Calculated properties

Within r2SCAN molecular dynamics, the recoil ejection of GaF from the surface of a-InGaZnO4 with OH (reconstructed), OH → F at 6.9 nm⁻² (kick along the outward normal to the group GaF as a whole with ligands that it shared with its neighbours, which has 3 Ga-O, 1 Ga-F and 1 F-In bonds to the surface and whose Ga lies 1.70 Å below the highest atom, 1.16 nm² cell at 0 K) (remark: not checked against measurements; it passes close to another atom; a learned potential made the glass; the threshold for a recoil of one of its atoms alone could be quite different) is found to have a threshold recoil energy (at which the Ga leaves as GaFO) of 13.8 eV.